DFT results

Crystal & Space group & Case & Theory & Remark & Result \\
\hline
bare Cu(111) & - & reaction C2H3O2* → C2H3O* + O* at a full inhibitor layer of acetic acid (bound by AcOH → C2H3O2* + ½ H2; 6.7 per nm²), 1.48 nm² cell & optB88-vdW//r2SCAN+rVV10 & r2SCAN+rVV10 missed its lab check on layers' densities and losses; the products may lie far above their lowest places & reaction energy to the adsorbed products 2.32 eV \\
initially bare wurtzite ZnO(10-10), after adsorbing 1.5 H per nm² & - & 1.34 nm² cell & rev-vdW-DF2//r2SCAN+rVV10 & - & modification-induced vacuum level shift, measured against the potential deep inside the slab 0.08 eV \\
amorphous InGaZnO4 of low density (5.24 g/cm³) & - & O atom (bonded to 2 Ga and 1 Zn; 3.52 Å from the defect) at interstitial H (charge -1; as H on metal; nearest metals In at 1.8 Å, In at 1.9 Å, Zn at 2.6 Å, Ga at 2.8 Å and In at 3.4 Å) & LAK on r2SCAN geometries & such values missed their lab check; a learned potential made the glass; usually not the lowest form at this charge; includes a lasting rearrangement of the glass & electric quadrupole coupling constant C_Q of the O-17 nucleus 4.81 MHz \\
free pair of neutral lithium and tellurium atoms & - & vs. E$_{cm}$, classical scattering on the repulsive part of V(r), lowest state found & scalar-relativistic Hartree-Fock & not checked against measurements & σ$_m$ at 100 eV 2.31 Å²; σ$_m$ at 300 eV 1.22 Å²; σ$_m$ at 1000 eV 0.504 Å²; σ$_m$ at 3000 eV 0.200 Å² \\
otherwise hydrogen-covered silicon (111) surface & - & reaction Si2H6(g) → Si2H5* + H* (dissociative adsorption) at two neighbouring top atoms (bare Si and bare Si), surface supercell of 1.15 nm² & HSE06-D3(BJ)//r2SCAN+rVV10 & r2SCAN+rVV10 missed its lab check on barriers; the saddle may be that of another motion & forward reaction barrier from the adsorbed state 0.07 eV; energy of the transition state above the separated reactants -0.38 eV; activation energy of the reverse reaction 2.44 eV; max(E$_j$ − E$_i$) over all states i and later states j of the reaction path 0.07 eV \\
amorphous Si$_3$N$_4$ surface with 4.3 NH$_2$ nm⁻² and 4.3 NH nm⁻² & - & MoOF4 adsorbed on a full inhibitor layer of acetic acid (bound by AcOH + NH2* → C2H3O2* + NH3; 4.3 per nm²), less one molecule per cell,, supercell area of 1.16 nm² & transition-state theory on rev-vdW-DF2//r2SCAN+rVV10 & not checked against measurements; one patch of a glass that a learned potential made; the slab has a lower form; with estimated vibrations & activation energy for molecular desorption from the Arrhenius equation at 400 °C 1.02 eV; decadic logarithm of the molecular desorption rate constant in s⁻¹ at 250 °C 7.1; decadic logarithm of the molecular desorption rate constant in s⁻¹ at 400 °C 9.3; decadic logarithm of the molecular desorption rate constant in s⁻¹ at 550 °C 10.7 \\
amorphous SiO$_2$ with a surface OH density of 4.1 nm⁻² & - & intact adsorbed BuPO3H2, 0.69 nm⁻² coverage & r2SCAN on r2SCAN+rVV10 geometries & one small patch, and a learned potential made the glass; the surface is metastable, as it has a lower form & adsorbate-induced vacuum level shift relative to the adsorbate-free surface -0.11 eV \\
orthorhombic Ba$_3$Ge$_5$ & #63 & r²SCAN geometry, b < a < c setting & LAK & - & ballistic conductance per unit area across the (111) plane 0.207 ×10¹⁵ S/m² \\
the reaction Al(CH2CHCH2)(C2H5)2* → Al(CH2CHCH2)(C2H5)* + C2H5* on Al/Co-terminated CoAl(110) & - & - & harmonic transition-state theory on RPBE//rev-vdW-DF2 & a bond is so stretched that an adsorbate may be little more than its pieces; close to its periodic image, so may depend on the cell's size; the barrier may be far too high, as the path may not begin at the reactant's lowest pose; the path may not begin at the reactant's pose & log10 of the forward rate constant in s⁻¹ at 200 °C 3.8; log10 of the forward rate constant in s⁻¹ at 300 °C 5.1; log10 of the forward rate constant in s⁻¹ at 400 °C 5.9 \\
gaseous ZrCl(OH)3 & - & name: chlorotrihydroxozirconium & ωB97X-D3(BJ) & - & r(Zr-Cl) 2.378 Å; distance between the central Zr atom and a coordinating O atom 1.915 Å; Cl–Zr–O interatomic angle 109 degrees; O–Zr–O angle 110 degrees \\
pristine Ru(0001) & - & reaction [C4H7O2]* + HfCp(NMe2)3 → NMe2* + [C4H7O2]Hf(C5H5)(NMe2)2* (HfCp(NMe2)3 = (cyclopentadienyl)tris(dimethylamido)hafnium) at a full inhibitor layer of butanoic acid (bound by nPrCOOH → C4H7O2* + ½ H2; 6.3 per nm²), supercell area of 1.57 nm² & optB88-vdW//r2SCAN+rVV10 & not checked against measurements; a surface atom is drawn up, over an unknown barrier; from a constrained structure, not a true saddle; its electronic state is in doubt & saddle-point energy relative to the isolated reactants 11.28 eV; transition-state energy relative to the adsorbed state 12.09 eV \\
bixbyite indium sesquioxide & - & B in an interstitial position & hybrid DFT (HSE06) & - & d$_{NN}$(B–O) at q = +3 1.48 Å \\
LaCl$_3$ surface with (10$\bar{1}$0) orientation & - & reaction LaI* + 2 Cl* → La vacancy + LaCl2I(g) at a top La atom (originally bonded to 8 Cl), cell area 1.96 nm² & ωB97M-V//r2SCAN+rVV10 & not checked against measurements & energy cost of releasing the etch product from the surface into the gas phase 5.52 eV \\
free pair of neutral manganese and hafnium atoms & - & lowest-energy electronic solution found, vs. two non-interacting atoms & scalar-relativistic CCSD(T) & not checked against measurements; lacks spin-orbit coupling, which matters here; less sure, as one determinant describes the pair poorly & interatomic potential energy U(r) at r = 1.3 Å 23.21 eV; interatomic potential energy U(r) at r = 1.4 Å 12.94 eV; interatomic potential energy U(r) at r = 1.5 Å 7.191 eV; interatomic potential energy U(r) at r = 1.6 Å 4.377 eV; interatomic potential energy U(r) at r = 1.8 Å 1.318 eV \\
Mo2 cluster adsorbed on clean alpha-Al$_2$O$_3$(0001) & - & lowest-energy geometry found, no chemical reaction with the support & DFT-PBEsol & the same calculation in r2SCAN+rVV10 missed its lab check; the flat form isn't level & cluster binding energy per atom vs. separated adatoms on the surface (positive = bound) 1.94 eV; adatom detachment energy (one atom, final state an isolated adatom) 3.87 eV; energy per metal atom referenced to the bulk phase of the metal 3.59 eV; binding energy per atom relative to free atoms (positive = bound) 3.53 eV \\
AlN (wurtzite), Y content 41.7% of cation sites & - & σ = 0, single SQS configuration, Al$_{28}$Y$_{20}$N$_{48}$ & DFT (r2SCAN) & the same calculation in HSE06 missed its lab check & calculated band-gap energy (counting any defect levels) 2.92 eV \\